{"formula": "amorphous SiO₂ with 4.1 OH per 100 Å² of surface", "case": "reaction O-H* + AlMe3 → O-AlMe2* + CH4 (AlMe3 = trimethylaluminium), 1.45 nm² supercell, gas pressure 10 Pa", "xc": "transition-state theory on optB88-vdW//r2SCAN+rVV10", "remark": "r2SCAN+rVV10 missed its lab check on sticking probabilities; one patch of a glass that a learned potential made; the slab has a lower form", "activation energy of the reaction from the adsorbed state, from the local Arrhenius slope at 250 °C [eV]": 0.06, "log10(k/s⁻¹) from the adsorbed state at 250 °C": 12.4, "log10 of the backward rate constant (s⁻¹) at 250 °C": -6.1, "log10 of the reactive sticking probability at 250 °C": 0.0}
{"formula": "amorphous Ta₂O₅ with 4.7 OH per 100 Å² of surface", "case": "reaction O-H* + Mo(cht)(CO)3 → O-Mo(CO)3(cht·H)* (Mo(cht)(CO)3 = tricarbonyl(cycloheptatriene)molybdenum), 1.27 nm² supercell, gas pressure 10 Pa", "xc": "transition-state theory on HSE06-D3(BJ)//r2SCAN+rVV10", "remark": "r2SCAN+rVV10 missed its lab check on sticking probabilities; one patch of a glass that a learned potential made; the saddle may be that of another motion; the slab has a lower form; with estimated vibrations", "activation energy of the reaction from the adsorbed state, from the local Arrhenius slope at 250 °C [eV]": 1.45, "log10(k/s⁻¹) from the adsorbed state at 250 °C": -1.2, "log10 of the backward rate constant (s⁻¹) at 250 °C": 5.1, "log10 of the site-normalized forward reaction rate in s⁻¹ at 250 °C, treating the reaction as irreversible": -1.5}
{"formula": "bare Ru(0001)", "case": "reaction Ta(NMe2)5 → Ta(NMe2)4* + NMe2* (Ta(NMe2)5 = pentakis(dimethylamido)tantalum), 1.01 nm² cell, gas at 10 Pa", "xc": "transition-state theory on optB88-vdW//r2SCAN+rVV10", "remark": "r2SCAN+rVV10 missed its lab check on sticking probabilities; crowded by its periodic images", "activation energy of the reaction from the adsorbed state, from the local Arrhenius slope at 250 °C [eV]": 0.04, "log10(k/s⁻¹) from the adsorbed state at 250 °C": 12.2, "log10 of the backward rate constant (s⁻¹) at 250 °C": 2.7, "log10 of the reactive sticking probability at 250 °C": 0.0}
{"formula": "bare W(110)", "case": "reaction Hf(NMe2)4 → C8H23HfN4* + H* (by C-H scission; Hf(NMe2)4 = tetrakis(dimethylamido)hafnium) at a full inhibitor layer of 2,2,6,6-tetramethyl-3,5-heptanedione (enol) (bound by Hthd → C11H19O2* + ½ H2; 1.3 per nm²), less one molecule per cell,, 1.48 nm² cell, gas at 10 Pa", "xc": "transition-state theory on rev-vdW-DF2//r2SCAN+rVV10", "remark": "not checked against measurements; with estimated vibrations", "activation energy of the reaction from the adsorbed state, from the local Arrhenius slope at 250 °C [eV]": 0.37, "log10(k/s⁻¹) from the adsorbed state at 250 °C": 9.5, "log10 of the backward rate constant (s⁻¹) at 250 °C": 2.9, "log10 of the reactive sticking probability at 250 °C": 0.0}
{"formula": "Co (0001), bare", "case": "reaction MoCl5 → MoCl4* + Cl* at a full inhibitor layer of 3-hexyne (bound by hexyne → C6H9* + ½ H2; 3.4 per nm²), 1.47 nm² supercell, gas pressure 10 Pa", "xc": "transition-state theory on rev-vdW-DF2//r2SCAN+rVV10", "remark": "not checked against measurements; each molecule is taken to wait as the bound ion; from a constrained structure, not a true saddle; the adsorbed precursor is ionized, so this holds only at about one per cell; with estimated vibrations", "activation energy of the reaction from the adsorbed state, from the local Arrhenius slope at 400 °C [eV]": 0.52, "log10(k/s⁻¹) from the adsorbed state at 400 °C": 8.3, "log10 of the site-normalized forward reaction rate in s⁻¹ at 400 °C, treating the reaction as irreversible": 4.0}
{"formula": "amorphous WO3 with 4.1 OH per nm² (a model of tungsten's native oxide)", "case": "reaction MoCl5 → MoCl4* + Cl* at a full inhibitor layer of (dimethylamino)trimethylsilane (bound by SiMe3(NMe2) + H* → SiC3H9* + C2H7N; 2.7 per nm²), less one molecule per cell,, 1.46 nm² cell, gas at 10 Pa", "xc": "transition-state theory on HSE06-D3(BJ)//r2SCAN+rVV10", "remark": "not checked against measurements; from a constrained structure, not a true saddle; one patch of a glass that a learned potential made; with estimated vibrations", "activation energy of the reaction from the adsorbed state, from the local Arrhenius slope at 400 °C [eV]": 0.35, "log10(k/s⁻¹) from the adsorbed state at 400 °C": 10.6, "log10 of the backward rate constant (s⁻¹) at 400 °C": 10.4, "log10 of the site-normalized forward reaction rate in s⁻¹ at 400 °C, treating the reaction as irreversible": 3.8}
{"formula": "Si₀.₅Ge₀.₅(100)-(2×1):H (1 H per dimer atom)", "case": "reaction Ge-H* + Hf(NMe2)4 → Ge-Hf(NMe2)3* + HNMe2 (Hf(NMe2)4 = tetrakis(dimethylamido)hafnium), 1.22 nm² supercell, gas pressure 10 Pa", "xc": "transition-state theory on rev-vdW-DF2//r2SCAN+rVV10", "remark": "this method missed its lab check on sticking probabilities; one random arrangement of the alloy", "activation energy of the reaction from the adsorbed state, from the local Arrhenius slope at 250 °C [eV]": 0.25, "log10(k/s⁻¹) from the adsorbed state at 250 °C": 10.2, "log10 of the backward rate constant (s⁻¹) at 250 °C": 10.6, "log10 of the reactive sticking probability at 250 °C": -3.7}
{"formula": "amorphous HfO₂ with 6.7 OH per 100 Å² of surface", "case": "reaction O-H* + Hf(NEtMe)4 → O-Hf(NEtMe)3* + HNEtMe (Hf(NEtMe)4 = tetrakis(ethylmethylamido)hafnium) at a full inhibitor layer of (dimethylamino)trimethylsilane (bound by SiMe3(NMe2) + H* → SiC3H9* + C2H7N; 2.5 per nm²), less one molecule per cell,, 1.19 nm² supercell, gas pressure 10 Pa", "xc": "transition-state theory on r2SCAN+rVV10", "remark": "not checked against measurements; crowded by its periodic images; one patch of a glass that a learned potential made; the top may be a constrained point on the way into the layer; with estimated vibrations", "activation energy of the reaction from the adsorbed state, from the local Arrhenius slope at 250 °C [eV]": 0.49, "lg(A/s⁻¹) for the forward reaction of the adsorbed reactant, T = 250 °C": 8.0, "log10(k/s⁻¹) from the adsorbed state at 250 °C": 3.3}
{"formula": "amorphous Al₂O₃ with 7.2 OH per 100 Å² of surface", "case": "reaction [CH3O3S]* + MoO2Cl2 → Cl* + [CH3O3S]MoO2Cl at a full inhibitor layer of methanesulfonic acid (bound by MeSO3H + OH* → CH3SO3* + H2O; 3.6 per nm²), 1.11 nm² supercell, gas pressure 10 Pa", "xc": "transition-state theory on HSE06-D3(BJ)//r2SCAN+rVV10", "remark": "not checked against measurements; from a constrained structure, not a true saddle; one patch of a glass that a learned potential made; the slab has a lower form; the true top may be higher; with estimated vibrations", "activation energy of the reaction from the adsorbed state, from the local Arrhenius slope at 400 °C [eV]": 1.21, "log10(k/s⁻¹) from the adsorbed state at 400 °C": 4.2, "log10 of the reactive sticking probability at 400 °C": -7.1}
{"formula": "amorphous MoO₃ with 4.1 OH/nm² (model of the native oxide on Mo)", "case": "reaction O-H* + Hf(NMe2)4 → O-Hf(NMe2)3* + HNMe2 (Hf(NMe2)4 = tetrakis(dimethylamido)hafnium) at a full inhibitor layer of aniline (bound by aniline + OH* → C6H6N* + H2O; 2.7 per nm²), less one molecule per cell,, 1.46 nm² supercell, gas pressure 10 Pa", "xc": "transition-state theory on optB88-vdW//r2SCAN+rVV10", "remark": "not checked against measurements; from a constrained structure, not a true saddle; one patch of a glass that a learned potential made; the true top may be higher; with estimated vibrations", "activation energy of the reaction from the adsorbed state, from the local Arrhenius slope at 250 °C [eV]": 0.41, "log10(k/s⁻¹) from the adsorbed state at 250 °C": 9.1, "log10 of the backward rate constant (s⁻¹) at 250 °C": -0.6, "log10 of the reactive sticking probability at 250 °C": 0.0}
{"formula": "amorphous Si₃N₄, surface groups: 4.3 NH₂/nm² + 4.3 NH/nm²", "case": "reaction [C6H4N3]* + HfCl4 → Cl* + [C6H4N3]HfCl3 at a full inhibitor layer of benzotriazole (bound by benzotriazole + NH2* → C6H4N3* + NH3; 3.4 per nm²), less one molecule per cell,, 1.16 nm² supercell, gas pressure 10 Pa", "xc": "transition-state theory on HSE06-D3(BJ)//r2SCAN+rVV10", "remark": "not checked against measurements; an unconfirmed saddle; its edge-sharing tetrahedra may be unusually reactive; one patch of a glass that a learned potential made; the slab has a lower form; with estimated vibrations", "activation energy of the reaction from the adsorbed state, from the local Arrhenius slope at 250 °C [eV]": 0.78, "log10(k/s⁻¹) from the adsorbed state at 250 °C": 5.6, "log10 of the backward rate constant (s⁻¹) at 250 °C": 9.2, "log10 of the reactive sticking probability at 250 °C": -0.8}
{"formula": "Cu (111), bare", "case": "reaction MoO2Cl2 → MoO2Cl* + Cl*, 0.88 nm² supercell, gas pressure 10 Pa", "xc": "transition-state theory on optB88-vdW//r2SCAN+rVV10", "remark": "r2SCAN+rVV10 missed its lab check on sticking probabilities", "activation energy of the reaction from the adsorbed state, from the local Arrhenius slope at 250 °C [eV]": 0.13, "log10(k/s⁻¹) from the adsorbed state at 250 °C": 10.9, "log10 of the backward rate constant (s⁻¹) at 250 °C": 7.9, "log10 of the site-normalized forward reaction rate in s⁻¹ at 250 °C, treating the reaction as irreversible": 4.2}